[r²SCAN] Zr6Rh5Pt (Immm): volume per atom = 17.9 A^3/atom
[r²SCAN] Y12Cu5Bi (Immm): volume per atom = 26.3 A^3/atom
[r2SCAN+rVV10] SrU2S6 (P-31m): volume per atom = 27.9 A^3/atom
[r²SCAN] Li2CaZrS4 (P2/m): volume per atom = 19.4 A^3/atom